Computed values

* AlBP2 (space group Pmc21): PBE+D3(BJ) (remark: doubtful: it includes the strain energy of another functional's geometry) ΔEf -0.31 eV/atom
* Cu2CdSn (space group P-6m2): PET-MAD-S 1.6 (machine-learned potential) ΔEf 0.10 eV/atom